* Sn2PbSi5 (Cmm2): r2SCAN density 4.741 g/cc, nearest-neighbor distance averaged over all atoms 2.491 Å, a 8.251 Å, lattice parameter b 8.368 Å, unit cell dimension c 5.936 Å, average nearest-neighbor distance at the 4-coordinate Pb site 2.697 Å
* Ta5Rh (P4/mmm): r2SCAN a 3.254 Å, unit cell dimension c 9.781 Å, density 16.16 g/cc, nearest-neighbor distance averaged over all atoms 2.810 Å, mean Rh–neighbor distance (8 nearest neighbors) 2.783 Å